Calculated properties

Q: What does LDA + Landauer transport give for the manganese impurity at a Σ13 (431)/[1̄11] symmetric tilt grain boundary in face-centered cubic copper (occupying Cu lattice sites, 1.02 solutes per nm²) (remark: the same calculation in r2SCAN missed its lab check on pure metals' clean boundaries; the functionals differ widely on the added resistance; what a magnetic solute adds depends strongly on the functional; may not be converged)?
A: The increase in resistance-area product over the clean boundary is 0.035 fΩ m², the Sharvin-corrected specific resistance is 0.172 fΩ m², the mean reflection coefficient for electrons is 16.6 % and the area-normalised Landauer conductance, G/A is 0.9667 ×10¹⁵ S/m².

Q: What does r²SCAN + Landauer transport give for the bcc-Mo Σ19 (116)[11̄0] symmetric tilt grain boundary containing Si (occupying Mo lattice sites, 3.27 solutes per nm²) (remark: this method missed its lab check on pure metals' clean boundaries; may not be converged; the boundary changed form in its last relaxation)?
A: The increase in resistance-area product over the clean boundary is 0.129 fΩ m², the Sharvin-corrected specific resistance is 0.980 fΩ m², the mean reflection coefficient for electrons is 54.8 % and the area-normalised Landauer conductance, G/A is 0.5594 ×10¹⁵ S/m².

Q: What does LAK + Landauer transport give for Σ3 (112)[11̄0] symmetric tilt grain boundary of CsCl-structured RuAl with substitutional Sn on Al sites (4.59 solute atoms/nm²) (remark: the same calculation in r2SCAN missed its lab check on pure metals' clean boundaries; the functionals differ widely on the added resistance; may not be converged)?
A: The increase in resistance-area product over the clean boundary is -0.012 fΩ m², the Sharvin-corrected specific resistance is 0.685 fΩ m², the mean reflection coefficient for electrons is 48.3 % and the area-normalised Landauer conductance, G/A is 0.7054 ×10¹⁵ S/m².

Task: estimate the PBEsol + Landauer transport result for an O atom in an interstitial site of the asymmetric 64° (8 9̄ 1 12)/(3 2 5̄ 1̄8) GB in hcp Ru (site 2 of 159, sorted from most to least stable with an ML potential, 0.8 solute atoms nm⁻²) (remark: the same calculation in r2SCAN missed its lab check on pure metals' clean boundaries).
Answer: increase in resistance-area product over the clean boundary 0.027 fΩ m², Sharvin-corrected specific resistance 0.719 fΩ m², mean electron reflection probability for incidence from the (8 9̄ 1 12) grain 54.3 %, mean electron reflection probability for incidence from the (3 2 5̄ 1̄8) grain 56.2 % and area-normalised Landauer conductance, G/A 0.7685 ×10¹⁵ S/m²